DFT results

Q: What does HSE06 give for SnGe4Se5 (Immm) (+1% uniaxial strain along [001])?
A: The theoretical band gap is 0.00 eV.

Task: estimate the SCAN result for wurtzite indium(III) antimonide ([0001] axis strained uniaxially by +1.2%).
Answer: theoretical band gap 0.00 eV
In experiments on unstrained InSb (sphalerite, F-43m), the band gap is 0.17 eV (300 K, direct).

Q: What does HSE06 give for copper zinc silicon sulfide (Pmn2₁) ([010] axis strained uniaxially by +1.5%)?
A: The theoretical band gap is 2.75 eV.
As measured, unstrained Cu2ZnSiS4 (orthorhombic, wurtzite-derived, Pmn21) has a band gap of 3.04 eV.

Task: estimate the r2SCAN result for VP2O6F2 (P-3).
Answer: theoretical band gap 0.00 eV

Q: What does HSE06 give for LiZrPt2 (P4/mmm)?
A: The theoretical band gap is 0.00 eV.

Q: What does HSE06 give for Ba4Fe (Pm-3m)?
A: The theoretical band gap is 0.00 eV.

Q: What does HSE06 give for La3O (P6322) (on the lattice of Y3O)?
A: The theoretical band gap is 0.00 eV.

Task: estimate the HISS result for Ni₄Au₂CuAgPb₈ (C2/m).
Answer: theoretical band gap 0.00 eV